DFT results

Si-Ge bond breaking by H2O in the water-solvated Si(OH)₃-Ge(GeH₃)₃ cluster model of SiGe, associative pathway in pure water, 3 extra explicit H2O | LC-ωPBE-D3(BJ)/SMD//B3LYP-D4 (remark: this method missed its lab check) | Gibbs free energy of association of the separated reactants into the reactant complex at 25 °C 0.9 kJ mol⁻¹ | Gibbs energy of activation Δ‡G for TS1 measured from the isolated reactants (formation of the Si-O bond, 25 °C) 54.5 kJ mol⁻¹ | G(first intermediate, adduct) − G(separated reactants) at 25 °C 47.3 kJ mol⁻¹ | Gibbs energy of the Si–Ge cleavage transition state (TS2) at 25 °C measured from the reactants at infinite separation 78.6 kJ mol⁻¹ | free energy of intermediate 2, with the bond cleaved and a new group on the centre, relative to the isolated reactants at 25 °C 61.6 kJ mol⁻¹ | ΔG‡ for H transfer via TS3 measured from the separated reactants at 25 °C 85.1 kJ mol⁻¹
the aqueous cleavage of the Ge-Si bond of GeH(OH)2-SiH3 (a cluster model of SiGe) by acid hydrolysis with H3O⁺, 3 further explicit waters, etchant at 1 mol/L, dissociative path | LC-ωPBE-D3(BJ)/SMD//B3LYP-D4 (remark: this method missed its lab check; probably too high, as the hydronium must stay beside the bond) | Gibbs free energy of association of the separated reactants into the reactant complex at 25 °C 27.7 kJ mol⁻¹ | free energy of TS1 with respect to the isolated reactants, Ge-Si rupture plus H transfer, 25 °C 216.7 kJ mol⁻¹ | relative Gibbs free energy of the intermediate at 25 °C (bond broken and not replaced, separated reactants = 0) 156.8 kJ mol⁻¹ | Gibbs free energy of the product complex relative to the separated reactants at 25 °C 9.7 kJ mol⁻¹
H₂PO₄⁻-mediated Si–N bond breaking in the Si(NH₂)(OH)₂-N(SiH₃)₂ cluster model of silicon nitride in water, 3 additional explicit H₂O, etchant at 1 mol L⁻¹, associative reaction path | ωB97M-V/C-PCM//B3LYP-D4 (remark: this method missed its lab check) | Gibbs free energy of association of the separated reactants into the reactant complex at 25 °C 10.4 kJ mol⁻¹ | Gibbs energy of activation Δ‡G for TS1 measured from the isolated reactants (formation of the Si-O bond, 25 °C) 35.9 kJ mol⁻¹ | G(first intermediate, adduct) − G(separated reactants) at 25 °C -10.7 kJ mol⁻¹ | Gibbs free energy of the second transition state (H transfer) relative to the separated reactants at 25 °C 25.4 kJ mol⁻¹ | free energy of intermediate 2 (an adduct) with respect to the isolated reactants at 25 °C 28.1 kJ mol⁻¹ | G(TS3, Si-N breaking) − ΣG(isolated reactants) at 25 °C 32.1 kJ mol⁻¹
Si–Si bond cleavage by water in the Si cluster model SiH(SiH₃)₂-SiH₃ in the aqueous phase, direct reaction in pure water with 2 more waters included explicitly, no intermediate adduct | PBE0-D3(BJ)/SMD//B3LYP-D4 (remark: this method missed its lab check) | Gibbs free energy of association of the separated reactants into the reactant complex at 25 °C 23.0 kJ mol⁻¹ | Gibbs free energy of the TS relative to separated reactants, Si-O formation with Si-Si cleavage and H transfer, at 25 °C 147.9 kJ mol⁻¹ | Gibbs free energy of the product complex relative to the separated reactants at 25 °C -12.2 kJ mol⁻¹
Si-O bond breaking by H2O in the water-solvated Si(OSiH₃)F₂-OSiH₃ cluster model of SiO₂, no extra explicit waters, [etchant] = 1 mol/L, direct path with no adduct formed | PBE0-D3(BJ)/SMD//B3LYP-D4 (remark: this method missed its lab check) | Gibbs free energy of association of the separated reactants into the reactant complex at 25 °C 16.6 kJ mol⁻¹ | Gibbs free energy of the TS relative to separated reactants, Si-O formation with Si-O cleavage and H transfer, at 25 °C 123.1 kJ mol⁻¹ | Gibbs free energy of the product complex relative to the separated reactants at 25 °C 25.3 kJ mol⁻¹
aqueous Hf-O scission with HF₂⁻ as the etching species (Hf(OH)₃-OHf(OH)₃ cluster for HfO₂), 1 M etchant, 6 more waters treated explicitly, bond from the metal to the incoming group forms first | r2SCAN-D4/SMD//B3LYP-D4 (remark: this method missed its lab check; includes the metal's uptake of water; the metal may hold too few waters; forms with a further bridge, which can be much lower, were left out) | Gibbs free energy of association of the separated reactants into the reactant complex at 25 °C -124.9 kJ mol⁻¹ | Gibbs energy of activation Δ‡G for TS1 measured from the isolated reactants (formation of the Hf-F bond, 25 °C) -93.7 kJ mol⁻¹ | ΔG(INT1) at 25 °C relative to separated reactants (scissile bond intact, incoming non-water ligand coordinated to the metal) -144.5 kJ mol⁻¹ | Gibbs free energy change ΔG on going from the separated reactants to the second TS (Hf–F bond formation) at 25 °C -121.1 kJ mol⁻¹ | Gibbs energy of the 2nd intermediate with respect to the infinitely separated reactants at 25 °C (bond retained, new group other than water coordinated to the metal) -179.0 kJ mol⁻¹ | G(TS3, Hf-O breaking) − ΣG(isolated reactants) at 25 °C -126.8 kJ mol⁻¹
cleavage of Ta-O in TaO(OH)₂-OTaO(OH)₂ by HOOC-COOH in water, TaO(OH)₂-OTaO(OH)₂ being a cluster model of Ta₂O₅, 1 M etchant, 3 more waters treated explicitly, bond from the metal to the incoming group forms first | r2SCAN-D4/SMD//B3LYP-D4 (remark: this method missed its lab check; includes the metal's uptake of water; the metal may hold too few waters; forms with a further bridge, which can be much lower, were left out) | Gibbs free energy of association of the separated reactants into the reactant complex at 25 °C -84.5 kJ mol⁻¹ | Gibbs energy of activation Δ‡G for TS1 measured from the isolated reactants (formation of the Ta-O bond, 25 °C) -81.5 kJ mol⁻¹ | ΔG(INT1) at 25 °C relative to separated reactants (scissile bond intact, incoming non-water ligand coordinated to the metal) -112.6 kJ mol⁻¹ | Gibbs free energy change ΔG on going from the separated reactants to the second TS (Ta–O bond formation) at 25 °C -77.1 kJ mol⁻¹ | Gibbs energy of the 2nd intermediate with respect to the infinitely separated reactants at 25 °C (bond retained, new group other than water coordinated to the metal) -149.1 kJ mol⁻¹ | Gibbs free energy change at 25 °C from the separated reactants to the third transition state (2 H transfers) -95.7 kJ mol⁻¹
Mo–O bond cleavage in MoO₂(OH)-OMoO₂OH (a cluster model of MoO₃) by HF together with H₃O⁺ in aqueous solution, via initial addition of the incoming ligand to the metal, 1 M etchant as a preformed complex, 3 added explicit waters | ωB97M-V/C-PCM//B3LYP-D4 (remark: this method missed its lab check; includes the metal's uptake of water; the metal may hold too few waters; forms with a further bridge, which can be much lower, were left out) | Gibbs free energy of association of the separated reactants into the reactant complex at 25 °C -3.5 kJ mol⁻¹ | Gibbs energy of activation Δ‡G for TS1 measured from the isolated reactants (formation of the Mo-F bond, 25 °C) 14.6 kJ mol⁻¹ | ΔG(INT1) at 25 °C relative to separated reactants (scissile bond intact, incoming non-water ligand coordinated to the metal) -44.4 kJ mol⁻¹ | Gibbs energy of the 2nd intermediate with respect to the infinitely separated reactants at 25 °C (bond retained, new group other than water coordinated to the metal) -16.0 kJ mol⁻¹ | Gibbs free energy of the product complex relative to the separated reactants at 25 °C -40.5 kJ mol⁻¹
the aqueous cleavage of the Si-Si bond of SiH(NH2)2-SiH3 (a cluster model of silicon-rich nitride) by water, 3 further explicit waters, in pure water, associative path | ωB97M-V/C-PCM//B3LYP-D4 (remark: this method missed its lab check) | Gibbs free energy of association of the separated reactants into the reactant complex at 25 °C 22.3 kJ mol⁻¹ | Gibbs free energy of the first transition state (Si-O bond formation and 2 H transfers) relative to the separated reactants at 25 °C 79.0 kJ mol⁻¹ | G(first intermediate, adduct) − G(separated reactants) at 25 °C 0.3 kJ mol⁻¹ | Gibbs free energy of the second transition state (H transfer) relative to the separated reactants at 25 °C 30.9 kJ mol⁻¹ | free energy of intermediate 2 (an adduct) with respect to the isolated reactants at 25 °C 8.6 kJ mol⁻¹ | free energy of the Si–O bond-forming transition state TS3 relative to the isolated reactants at 25 °C 43.1 kJ mol⁻¹
H₃PO₄-assisted hydrolysis of the Si–N bond in the SiBN cluster model SiF₃-NHBH₂ in aqueous solution, 3 additional explicit H₂O, etchant at 1 mol L⁻¹, associative reaction path | ωB97M-V/C-PCM//B3LYP-D4 (remark: this method missed its lab check) | Gibbs free energy of association of the separated reactants into the reactant complex at 25 °C 27.7 kJ mol⁻¹ | G(first intermediate, adduct) − G(separated reactants) at 25 °C 27.9 kJ mol⁻¹ | Gibbs free energy of the second transition state (H transfer) relative to the separated reactants at 25 °C 29.5 kJ mol⁻¹ | free energy of intermediate 2 (an adduct) with respect to the isolated reactants at 25 °C 20.9 kJ mol⁻¹ | ΔG‡ for H transfer via TS3 measured from the separated reactants at 25 °C 79.5 kJ mol⁻¹ | Gibbs free energy of the third intermediate (adduct) relative to the separated reactants at 25 °C 30.9 kJ mol⁻¹
cleavage of the Ge–O bond by HCl in water for the Ge(OGeH₃)₂(OH)-OGeH₃ cluster model of GeO₂, microsolvated by 3 additional H2O, c(preassociated etchant) = 1 mol/L, associative path | LC-ωPBE-D3(BJ)/SMD//B3LYP-D4 (remark: this method missed its lab check) | Gibbs free energy of association of the separated reactants into the reactant complex at 25 °C 8.8 kJ mol⁻¹ | free energy of TS1 (Ge–Cl formation with H transfer) relative to the isolated reactants at 25 °C 27.5 kJ mol⁻¹ | G(first intermediate, adduct) − G(separated reactants) at 25 °C 18.8 kJ mol⁻¹ | free energy of intermediate 2 (an adduct) with respect to the isolated reactants at 25 °C 19.2 kJ mol⁻¹ | Gibbs energy of the Ge–O cleavage transition state (TS2) at 25 °C measured from the reactants at infinite separation 28.7 kJ mol⁻¹ | Gibbs free energy of the product complex relative to the separated reactants at 25 °C 15.7 kJ mol⁻¹
the aqueous cleavage of the Si-O bond of Si(CH3)(OH)2-OSi(OH)3 (a cluster model of a low-k organosilicate) by F⁻ with NH4⁺, 3 further explicit waters, etchant at 1 mol/L, its parts already together, associative path | PBE0-D3(BJ)/SMD//B3LYP-D4 (remark: this method missed its lab check) | Gibbs free energy of association of the separated reactants into the reactant complex at 25 °C -5.3 kJ mol⁻¹ | Gibbs energy of activation Δ‡G for TS1 measured from the isolated reactants (formation of the Si-F bond, 25 °C) 51.0 kJ mol⁻¹ | ΔGIM relative to the sum of the isolated reactants (adduct intermediate, T = 25 °C) 40.4 kJ mol⁻¹ | Gibbs energy of the Si–O cleavage transition state (TS2) at 25 °C measured from the reactants at infinite separation 58.4 kJ mol⁻¹ | Gibbs free energy of the product complex relative to the separated reactants at 25 °C 22.4 kJ mol⁻¹
aqueous Si-N scission with OH⁻ as the etching species (SiF₃-N(CH₃)SiH₃ cluster for SiCN), 3 additional explicit H₂O, etchant at 1 mol L⁻¹, associative reaction path | ωB97M-V/C-PCM//B3LYP-D4 (remark: this method missed its lab check) | Gibbs free energy of association of the separated reactants into the reactant complex at 25 °C 39.7 kJ mol⁻¹ | free energy of TS1 (Si–O formation with H transfer) relative to the isolated reactants at 25 °C 37.0 kJ mol⁻¹ | G(first intermediate, adduct) − G(separated reactants) at 25 °C -67.2 kJ mol⁻¹ | Gibbs free energy of the second transition state (H transfer) relative to the separated reactants at 25 °C -21.5 kJ mol⁻¹ | free energy of intermediate 2 (an adduct) with respect to the isolated reactants at 25 °C -26.1 kJ mol⁻¹ | Gibbs free energy of the third intermediate (adduct) relative to the separated reactants at 25 °C -45.2 kJ mol⁻¹
H₃PO₄-assisted hydrolysis of the Ge–Si bond in the SiGe cluster model GeH(SiH₃)(OH)-SiH₃ in aqueous solution, adduct-free direct pathway, 1 M etchant, 3 added explicit waters | ωB97M-V/C-PCM//B3LYP-D4 (remark: this method missed its lab check) | Gibbs free energy of association of the separated reactants into the reactant complex at 25 °C 28.7 kJ mol⁻¹ | free energy of activation for the first step (Ge–O bond formation with Ge–Si bond scission and H transfer) measured from the separated reactants at 25 °C 176.0 kJ mol⁻¹ | first-intermediate Gibbs energy relative to separated reactants, with the bond cleaved and a new group on the center at 25 °C 175.2 kJ mol⁻¹ | free energy of intermediate 2, with the bond cleaved and a new group on the centre, relative to the isolated reactants at 25 °C 174.8 kJ mol⁻¹ | Gibbs free energy of the product complex relative to the separated reactants at 25 °C -3.3 kJ mol⁻¹
cleavage of the Si-N bond in Si(NH₂)₂(OH)-NHSiH₃ (a Si3N4 model cluster) by aqueous F⁻, associative path, 1 extra explicit water, 1 M etchant | r2SCAN-D4/SMD//B3LYP-D4 (remark: this method missed its lab check; with so few waters the separated reactants lie too high, so the etchant seems too reactive) | Gibbs free energy of association of the separated reactants into the reactant complex at 25 °C -9.7 kJ mol⁻¹ | Gibbs energy of activation Δ‡G for TS1 measured from the isolated reactants (formation of the Si-F bond, 25 °C) 21.0 kJ mol⁻¹ | G(first intermediate, adduct) − G(separated reactants) at 25 °C 1.5 kJ mol⁻¹ | Gibbs free energy of the second transition state (H transfer) relative to the separated reactants at 25 °C 31.4 kJ mol⁻¹ | free energy of intermediate 2 (an adduct) with respect to the isolated reactants at 25 °C 36.8 kJ mol⁻¹ | Gibbs free energy of the product complex relative to the separated reactants at 25 °C -16.7 kJ mol⁻¹
the aqueous cleavage of the Si-O bond of Si(OSiH3)3-OSiH3 (a cluster model of SiO2) by HF with HCl, 3 further explicit waters, etchant at 1 mol/L, its parts already together, associative path | r2SCAN-D4/SMD//B3LYP-D4 (remark: this method missed its lab check) | Gibbs free energy of association of the separated reactants into the reactant complex at 25 °C 36.3 kJ mol⁻¹ | Gibbs free energy of the first transition state (Si-F bond formation and 2 H transfers) relative to the separated reactants at 25 °C 67.5 kJ mol⁻¹ | G(first intermediate, adduct) − G(separated reactants) at 25 °C 67.7 kJ mol⁻¹ | free energy of intermediate 2 (an adduct) with respect to the isolated reactants at 25 °C 57.7 kJ mol⁻¹ | G(TS3, Si-O breaking) − ΣG(isolated reactants) at 25 °C 59.4 kJ mol⁻¹ | Gibbs free energy of the product complex relative to the separated reactants at 25 °C 34.6 kJ mol⁻¹
aqueous Si-Ge scission with NH₂O⁻ as the etching species (Si(GeH₃)₂(OH)-GeH₃ cluster for SiGe), 3 additional explicit H₂O, etchant at 1 mol L⁻¹, associative reaction path | LC-ωPBE-D3(BJ)/SMD//B3LYP-D4 (remark: this method missed its lab check) | Gibbs free energy of association of the separated reactants into the reactant complex at 25 °C -23.3 kJ mol⁻¹ | free energy of TS1 (Si–O formation with H transfer) relative to the isolated reactants at 25 °C 21.2 kJ mol⁻¹ | G(first intermediate, adduct) − G(separated reactants) at 25 °C 3.4 kJ mol⁻¹ | free energy of intermediate 2, with the bond cleaved and a new group on the centre, relative to the isolated reactants at 25 °C 2.8 kJ mol⁻¹ | ΔG‡ for H transfer via TS3 measured from the separated reactants at 25 °C 10.3 kJ mol⁻¹ | Gibbs free energy of the product complex relative to the separated reactants at 25 °C -78.2 kJ mol⁻¹
the aqueous cleavage of the Ge-Ge bond of Ge(GeH3)2(OH)-GeH3 (a cluster model of germanium) by HF with H3O⁺, 3 further explicit waters, etchant at 1 mol/L, its parts already together, associative path | PBE0-D3(BJ)/SMD//B3LYP-D4 (remark: this method missed its lab check) | Gibbs free energy of association of the separated reactants into the reactant complex at 25 °C 2.6 kJ mol⁻¹ | G(first intermediate, adduct) − G(separated reactants) at 25 °C 9.9 kJ mol⁻¹ | ΔG(TS2, Ge–Ge cleavage) vs. separated reactants at 25 °C 150.4 kJ mol⁻¹ | free energy of intermediate 2, with the bond cleaved and a new group on the centre, relative to the isolated reactants at 25 °C 139.2 kJ mol⁻¹ | Gibbs free energy change at 25 °C from the separated reactants to the third transition state (2 H transfers) 140.6 kJ mol⁻¹ | Gibbs free energy of the product complex relative to the separated reactants at 25 °C 13.2 kJ mol⁻¹
Ge–Si bond cleavage in Ge(OH)₃-SiH₃ (a cluster model of SiGe) by HF together with H₃O⁺ in aqueous solution, microsolvated by 3 additional H2O, c(preassociated etchant) = 1 mol/L, associative path | ωB97M-V/C-PCM//B3LYP-D4 (remark: this method missed its lab check) | Gibbs free energy of association of the separated reactants into the reactant complex at 25 °C 10.9 kJ mol⁻¹ | Gibbs free energy of the first transition state (Ge-F bond formation and 2 H transfers) relative to the separated reactants at 25 °C 23.2 kJ mol⁻¹ | ΔGIM relative to the sum of the isolated reactants (adduct intermediate, T = 25 °C) 0.3 kJ mol⁻¹ | Gibbs free energy of TS2 (Ge–Si bond cleavage with 3 H transfers) relative to the separated reactants at 25 °C 206.2 kJ mol⁻¹ | Gibbs free energy of the product complex relative to the separated reactants at 25 °C -0.3 kJ mol⁻¹
reaction in water in which H₂SO₅ oxidizes the Si–H bond of SiH₂(SiH₃)–H (a molecular model of silicon), 3 extra explicit H2O, preassociated etchant at 1 mol/L, concerted oxidation | PBE0-D3(BJ)/SMD//B3LYP-D4 (remark: this method missed its lab check) | Gibbs free energy of association of the separated reactants into the reactant complex at 25 °C 31.6 kJ mol⁻¹ | relative Gibbs energy of the TS referenced to separated reactants (Si-O forms, H-O forms, Si-H breaks, O-O breaks, H transfers, 25 °C) 112.0 kJ mol⁻¹ | Gibbs free energy of the product complex relative to the separated reactants at 25 °C -401.3 kJ mol⁻¹
aqueous Ta-O scission with OH⁻ as the etching species (TaO(OH)₂-OTaO(OH)₂ cluster for Ta₂O₅), 6 additional explicit water molecules, 1 M etchant, hydrolysis | ωB97M-V/C-PCM//B3LYP-D4 (remark: this method missed its lab check; includes the metal's uptake of water; the metal may hold too few waters; forms with a further bridge, which can be much lower, were left out) | Gibbs free energy of association of the separated reactants into the reactant complex at 25 °C -216.0 kJ mol⁻¹ | transition-state Gibbs energy with respect to the separated reactants (Ta–O scission, 25 °C) -146.4 kJ mol⁻¹ | Gibbs free energy of the product complex relative to the separated reactants at 25 °C -169.9 kJ mol⁻¹
H₃O⁺-assisted cleavage of the Ge–N bond in GeF₃-NHGe(OH)₃ (a model cluster for the oxidized germanium nitride surface) by HF in water, microsolvated by 3 additional H2O, c(preassociated etchant) = 1 mol/L, associative path | LC-ωPBE-D3(BJ)/SMD//B3LYP-D4 (remark: this method missed its lab check) | Gibbs free energy of association of the separated reactants into the reactant complex at 25 °C 34.5 kJ mol⁻¹ | G(first intermediate, adduct) − G(separated reactants) at 25 °C 6.4 kJ mol⁻¹ | relative Gibbs energy of TS2 (3 H transfers, 25 °C, separated reactants = 0) 14.7 kJ mol⁻¹ | free energy of intermediate 2 (an adduct) with respect to the isolated reactants at 25 °C -14.9 kJ mol⁻¹ | TS3 free energy relative to infinitely separated reactants (Ge–F bond-forming step with 2 H transfers, T = 25 °C) -2.6 kJ mol⁻¹ | Gibbs free energy of the third intermediate (adduct) relative to the separated reactants at 25 °C -55.1 kJ mol⁻¹
the aqueous cleavage of the Si-O bond of Si(OSiH3)3-OSiH3 (a cluster model of SiO2) by H2PO4⁻, 3 further explicit waters, etchant at 1 mol/L, associative path | ωB97M-V/C-PCM//B3LYP-D4 (remark: this method missed its lab check) | Gibbs free energy of association of the separated reactants into the reactant complex at 25 °C 34.7 kJ mol⁻¹ | Gibbs energy of activation Δ‡G for TS1 measured from the isolated reactants (formation of the Si-O bond, 25 °C) 53.3 kJ mol⁻¹ | ΔGIM relative to the sum of the isolated reactants (adduct intermediate, T = 25 °C) 28.1 kJ mol⁻¹ | free energy of the second transition state (Si–O bond breaking and hydrogen transfer) with respect to the isolated reactants at 25 °C 63.0 kJ mol⁻¹ | Gibbs free energy of the product complex relative to the separated reactants at 25 °C 20.5 kJ mol⁻¹
Si–C scission (cluster: Si(CH₃)(OH)₂-CH₃, model for: low-k OSG, etchant: aq. HF₂⁻), 3 additional explicit H₂O, etchant at 1 mol L⁻¹, associative reaction path | LC-ωPBE-D3(BJ)/SMD//B3LYP-D4 (remark: this method missed its lab check) | Gibbs free energy of association of the separated reactants into the reactant complex at 25 °C 20.8 kJ mol⁻¹ | Gibbs energy of activation Δ‡G for TS1 measured from the isolated reactants (formation of the Si-F bond, 25 °C) 72.7 kJ mol⁻¹ | ΔGIM relative to the sum of the isolated reactants (adduct intermediate, T = 25 °C) 69.2 kJ mol⁻¹ | G(TS2) − ΣG(isolated reactants) for Si–C bond breaking with H transfer at 25 °C 166.8 kJ mol⁻¹ | Gibbs free energy of the product complex relative to the separated reactants at 25 °C -79.2 kJ mol⁻¹